Simulation summary

crystal, case, theory, remark, "E(+1/0) − EV, with EV of amorphous HfO2 [eV]"
O vacancy near the amorphous HfO2/amorphous Al2O3 interface, "3.0 Å into the amorphous HfO2 from interface 2, at a site bonded to 2 Hf", HISS, one site in one model; the same calculation in HSE06 missed its lab check, 4.82
V_O with added F near the a-HfO2/a-SiO2 interface, 0.3 Å into the amorphous HfO2 from interface 1, HISS, one site in one model; a metastable level in HSE06; its depth differs with its charge; the same calculation in HSE06 missed its lab check, 5.55